First-principles data

formula; space group; theory; m*_DOS (electrons) [mₑ]; effective density of states at the conduction band edge at 300 K [cm^-3]; energy separation between the two lowest conduction bands [eV]; effective hole mass [mₑ]; effective hole mass for density of states calculations [mₑ]; valence band effective density of states Nv at 300 K [cm^-3]
C12H10N2S6; P-1; r²SCAN+rVV10; 9.5; 7.4e+20; 0.01; 5.2; 3.7; 1.8e+20